Simulation summary

Ba<sub>4</sub>Be<sub>3</sub>SiO<sub>6</sub>N<sub>2</sub> in C2/m, temperature: 750, phases: crystal
functional: r2SCAN+rVV10
V<sub>cryst</sub> (AIMD, 750 K): 14.03 Å³/atom